Computed values

* Al2 As4 Ge1 Hg1 in I-42m: r2SCAN meta-GGA density 5.43 g/cm³, energy above competing phases 35 meV/atom, cohesive energy 3.18 eV/atom
* Ca1 Li2 Sn2 Te4 in R3m: r2SCANh calculated band gap 1.32 eV
* Fe3 O5 in Ima2: r2SCAN meta-GGA (remark: the magnetic order is undecided) magnetic moment 0.00 μB per atom
* Al1 Mo1 O4 in C2/m: r2SCAN meta-GGA density 5.26 g/cm³, energy above competing phases 1 meV/atom, cohesive energy 6.04 eV/atom
* NaCr(SeO3)2 in P3: r2SCAN+U bulk modulus 42 GPa
* SOF2 (thionyl fluoride) in P2_1/c: HSE06+D3 volume 16.7 Å³ per atom
* Bi2Nb3Te5 in I-43m, temperature: 600, bands: hse06, carriers: holes, doping: 19: derived from AMSET without the carriers' screening of phonons (r2SCAN's bands fitted to HSE06's, with spin-orbit coupling), and from the phonons' Boltzmann equation (r2SCAN+rVV10) peak figure of merit with holes at 600 K for the lattice scaled from 300 K 0.94
* La2MgO4 in Pbcm, (100) surface: r2SCAN meta-GGA surface energy 1.13 J/m²
* Al1 Be3 N7 Ti4 in P3m1: anisotropic Eliashberg theory in r2SCAN superconducting temperature by anisotropic Eliashberg theory in r2SCAN 6.8 K
* Cs1 In2 P3 Zn1 in Ama2: HSE06 hybrid DFT calculated least direct gap 1.30 eV
* Ga2 Sn1 Te1 (112) surface in I-42d: r2SCAN+rVV10 surface energy 0.70 J/m²
* Be1 N4 Ta3 in R3m: a learned potential, on a structure that the potential relaxed and DFT didn't volume by a learned potential, on a structure that it relaxed and DFT didn't 10.05 Å³ per atom, formation energy by a learned potential, on a structure that it relaxed and DFT didn't -1.156 eV per atom, energy above rivals by a learned potential, on a structure that it relaxed and DFT didn't 82 meV per atom